First-principles data

rMS-RPBEl run on CoCrAs2 (Pmn21), (100) surface, 6.9 Å film finished: net magnetization = 0.90 μB per atom
DFT (PBEsol) run on Fe5Ga3 (Cmmm) finished: net magnetization = 1.22 μB per atom
r2SCAN meta-GGA run on LiFeAl2O6 (C2/m) (remark: not the ground state) finished: net magnetization = 0.30 μB per atom
r2SCAN+rVV10 run on CoCu2Al3 (P3m1) finished: net magnetization = 0.15 μB per atom